{"formula": "hcp Ge", "sg": "P63/mmc", "case": "(0001) surface, 10.0 Å film", "xc": "r2SCAN meta-GGA", "vacuum work function [eV]": 4.43, "measured": "Ge (Fd-3m): work function = 4.76 eV"}
{"formula": "gold(100) surface", "sg": "I4/mmm", "case": "5.1 Å slab", "xc": "DFT-LDA", "density of electronic states g(E) within roughly 0.2 eV on either side of the Fermi level [states/eV per atom]": 0.298}
{"formula": "HPbOBr(100) surface", "sg": "Pnma", "case": "3.6 Å slab", "xc": "r2SCAN meta-GGA", "IP [eV]": 6.20}
{"formula": "ZnBi2Se4", "case": "two-dimensional crystal", "xc": "HSE06 hybrid DFT", "electron affinity (EA) [eV]": 4.43}
{"formula": "Zr3Si2", "sg": "P4/mbm", "case": "(100) surface, 7.1 Å film", "xc": "r2SCAN meta-GGA", "calculated energy band gap [eV]": 0.00}
{"formula": "dhcp cobalt(0001) surface", "case": "6.0 Å slab", "xc": "DFT-LDA", "net magnetic moment μ [μB per atom]": 1.61}
{"formula": "Sb2AsPO10", "sg": "C2", "xc": "DFT-LDA", "remark": "doubtful: it includes the strain energy of another functional's geometry", "formation energy from the elements [eV atom⁻¹]": -1.83}
{"formula": "ZrTi2H3", "sg": "Ama2", "case": "neutral Ti-site vacancy (site 1 of 2), simulation box of 24 atoms", "xc": "GGA-PBE", "density of electronic states g(E) within roughly 0.4 eV on either side of the Fermi level [states/eV per atom]": 0.662}
{"formula": "zirconium silicon sulfide", "sg": "P4/nmm", "case": "S-site O, on 1 of 8 sublattice sites", "xc": "GGA-PBEsol", "substitution energy [eV]": -0.89}
{"formula": "Zr2Ni", "sg": "I4/mcm", "case": "neutral Ni vacancy, 24-atom cell, Ni-rich", "xc": "GGA-PBE", "remark": "doubtful: it includes the strain energy of another functional's geometry", "E_form [eV]": 1.71}
{"formula": "molybdenum", "sg": "Im-3m", "xc": "GGA-PBEsol", "density of electronic states g(E) within roughly 0.4 eV on either side of the Fermi level [states/eV per atom]": 0.624}
{"formula": "WMoTe4", "sg": "C2/m", "case": "two-dimensional crystal, N = 2 layers", "xc": "HSE06@PBE", "electron affinity (EA) [eV]": 3.41}
{"formula": "Na4Se5S", "sg": "Cm", "xc": "r2SCAN meta-GGA", "energy relative to the composition-weighted average of Na2S3 and Na2Se3 in their Cmc21 forms [meV/atom]": 15.06}
{"formula": "Pt3PdSi4", "sg": "Pmc21", "xc": "GGA-PBE", "crystal density [g/cm³]": 10.91, "mean nearest-neighbour distance [Å]": 2.442, "cell parameter a [Å]": 3.593, "unit-cell edge length b [Å]": 12.06, "c [Å]": 5.646, "avg. distance from Pd to its 10 NNs [Å]": 2.693}
{"formula": "titanium tribromide", "case": "two-dimensional crystal", "xc": "GGA-PBE", "cell parameter a [Å]": 6.490}
{"formula": "TaVRu2(110) surface", "sg": "P4/mmm", "case": "4.1 Å slab", "xc": "GGA-PBEsol", "density of electronic states g(E) within roughly 0.2 eV on either side of the Fermi level [states/eV per atom]": 1.264}